1. monoclinic Lu2ScAlO6 in #12, point defect Ti_Sc, 1 in 4: PBEsol substitutional energy 1.85 eV
2. orthorhombic NiSi in #59, point defect C_Si, 1 in 16: HSE06 substitutional energy 4.12 eV
3. trigonal InGaSSe in #156, two-dimensional crystal, 2 layers: PBEsol+D3(BJ) electron band mass 0.18 m_0
4. tetragonal LaAu3In4 in #123, neutral point defect V_In, 32-atom cell: PBEsol N(E) within ~0.4 eV of EF 0.464 states/eV per atom
5. monoclinic Co2Cu3NiAl6 in #6: r²SCAN mass per unit volume 6.050 g/cm3, mean nearest-neighbour (NN) spacing 2.471 angstrom, a 6.504 angstrom, unit-cell edge length b 2.855 angstrom, length of lattice vector c 8.224 angstrom, conventional unit cell angle β 108.0 deg
6. La4Ag3Sn in I4/mmm, (100) surface, 10.8 Å film: r²SCAN WF 2.96 eV
7. hexagonal Sc6ZnTe2 in #189, (10-10) facet, 13.3 Å film: HSE06 N(E) within ~0.2 eV of EF 0.689 states/eV per atom
8. hexagonal AcAt3 in #176: HSE06 average volume per atom 46.3 Å³/atom
9. rhombohedral La2BiS in #166, (11-20) facet, 10.9 Å film: r²SCAN N(E) within ~0.2 eV of EF 0.449 states/eV per atom
10. tetragonal RuNi3Al4 in #123, (110) facet, 4.2 Å film: N12 WF 4.54 eV
11. Zn2InSb2 in P-3m1, (11-20) surface, 8.6 Å film: PBEsol WF 4.65 eV
12. tetragonal Ga3AlN4 in #121, neutral point defect V_N, 32-atom cell: r²SCAN (remark: doubtful) total magnetic moment per cell 0.093 μ_B, largest local magnetic moment (spin contribution) 0.022 μ_B